DFT results

CsAu (Cmcm)
functional: r2SCAN
me* (DOS): 0.65 m_0
effective DOS Nc (T = 300 K): 1.3e+19 cm^-3
energy offset of the second conduction band from the first: 1.12 eV
effective mass (holes): 0.38 m_0
hole density-of-states effective mass: 0.55 m_0
effective density of states for holes at T = 300 K: 1e+19 cm^-3

SnAgRb2Br5 (Cmc21)
functional: r2SCAN+rVV10
me* (DOS): 1.7 m_0
effective DOS Nc (T = 300 K): 5.5e+19 cm^-3
energy offset of the second conduction band from the first: 0.06 eV
effective mass (holes): 1.4 m_0
hole density-of-states effective mass: 2.4 m_0
effective density of states for holes at T = 300 K: 9.2e+19 cm^-3

BiLiFr2Br6 (Fm-3m)
functional: r2SCAN+rVV10
me* (DOS): 1.5 m_0
effective DOS Nc (T = 300 K): 4.7e+19 cm^-3
energy offset of the second conduction band from the first: 0.79 eV
effective mass (holes): 1.5 m_0
hole density-of-states effective mass: 6.8 m_0
effective density of states for holes at T = 300 K: 4.5e+20 cm^-3

AgP4N7 (Pmn21)
functional: r2SCAN
me* (DOS): 1.3 m_0
effective DOS Nc (T = 300 K): 3.7e+19 cm^-3
energy offset of the second conduction band from the first: 0.16 eV
effective mass (holes): 4.2 m_0
hole density-of-states effective mass: 8.0 m_0
effective density of states for holes at T = 300 K: 5.7e+20 cm^-3

Cs3GeAsSe5 (P21/c)
functional: r2SCAN+rVV10
me* (DOS): 2.0 m_0
effective DOS Nc (T = 300 K): 7e+19 cm^-3
energy offset of the second conduction band from the first: 0.00 eV
effective mass (holes): 9.7 m_0
hole density-of-states effective mass: 8.9 m_0
effective density of states for holes at T = 300 K: 6.7e+20 cm^-3

ScCuSrTeS2 (Cmcm)
functional: r2SCAN
me* (DOS): 1.3 m_0
effective DOS Nc (T = 300 K): 3.8e+19 cm^-3
energy offset of the second conduction band from the first: 0.15 eV
effective mass (holes): 0.46 m_0
hole density-of-states effective mass: 1.5 m_0
effective density of states for holes at T = 300 K: 4.6e+19 cm^-3

GdHIF (R-3m)
functional: r2SCAN+rVV10
me* (DOS): 44 m_0
effective DOS Nc (T = 300 K): 7.3e+21 cm^-3
gap to the next-higher conduction band in the same spin channel: 0.00 eV
effective mass (holes): 1.6 m_0
hole density-of-states effective mass: 3.1 m_0
effective density of states for holes at T = 300 K: 1.4e+20 cm^-3

Tl2VCl5F (I4mm)
functional: r2SCAN+U+rVV10
me* (DOS): 4.4 m_0
effective DOS Nc (T = 300 K): 2.3e+20 cm^-3
gap to the next-higher conduction band in the same spin channel: 0.00 eV
effective mass (holes): 1.5 m_0
hole density-of-states effective mass: 2.1 m_0
effective density of states for holes at T = 300 K: 7.8e+19 cm^-3

HgAg2GeTe3S (Cm)
functional: r2SCAN+rVV10
me* (DOS): 0.16 m_0
effective DOS Nc (T = 300 K): 1.6e+18 cm^-3
energy offset of the second conduction band from the first: 1.08 eV
effective mass (holes): 0.43 m_0
hole density-of-states effective mass: 0.72 m_0
effective density of states for holes at T = 300 K: 1.5e+19 cm^-3

Tl4YCl7 (C2/m)
functional: r2SCAN+rVV10
me* (DOS): 0.91 m_0
effective DOS Nc (T = 300 K): 2.2e+19 cm^-3
energy offset of the second conduction band from the first: 0.18 eV
effective mass (holes): 1.6 m_0
hole density-of-states effective mass: 2.6 m_0
effective density of states for holes at T = 300 K: 1.1e+20 cm^-3

Cr2BiAgO8 (P-3m1)
functional: r2SCAN
me* (DOS): 4.2 m_0
effective DOS Nc (T = 300 K): 2.2e+20 cm^-3
energy offset of the second conduction band from the first: 0.12 eV
effective mass (holes): 14 m_0
hole density-of-states effective mass: 18 m_0
effective density of states for holes at T = 300 K: 2e+21 cm^-3

Hg2MgTe3 (Cc)
functional: r2SCAN+rVV10
me* (DOS): 0.072 m_0
effective DOS Nc (T = 300 K): 4.8e+17 cm^-3
energy offset of the second conduction band from the first: 0.85 eV
effective mass (holes): 0.62 m_0
hole density-of-states effective mass: 1.4 m_0
effective density of states for holes at T = 300 K: 4.3e+19 cm^-3

BaCeP2O8 (C2/c)
functional: r2SCAN
me* (DOS): 38 m_0
effective DOS Nc (T = 300 K): 5.8e+21 cm^-3
energy offset of the second conduction band from the first: 0.00 eV
effective mass (holes): 3.5 m_0
hole density-of-states effective mass: 4.8 m_0
effective density of states for holes at T = 300 K: 2.6e+20 cm^-3

RaGdCl5 (C2/c)
functional: r2SCAN+rVV10
me* (DOS): 37 m_0
effective DOS Nc (T = 300 K): 5.6e+21 cm^-3
gap to the next-higher conduction band in the same spin channel: 0.00 eV
energy separation to the opposite-spin conduction band minimum: 0.93 eV
effective mass (holes): 1.5 m_0
hole density-of-states effective mass: 1.1 m_0

RhO2F4 (P-1)
functional: r2SCAN+rVV10
me* (DOS): 8.0 m_0
effective DOS Nc (T = 300 K): 5.6e+20 cm^-3
gap to the next-higher conduction band in the same spin channel: 0.87 eV
effective mass (holes): 4.3 m_0
hole density-of-states effective mass: 11 m_0
effective density of states for holes at T = 300 K: 9.3e+20 cm^-3

TcRb2BrCl5 (I4mm)
functional: r2SCAN+rVV10
me* (DOS): 3.5 m_0
effective DOS Nc (T = 300 K): 1.7e+20 cm^-3
gap to the next-higher conduction band in the same spin channel: 0.07 eV
effective mass (holes): 2.7 m_0
hole density-of-states effective mass: 3.9 m_0
effective density of states for holes at T = 300 K: 1.9e+20 cm^-3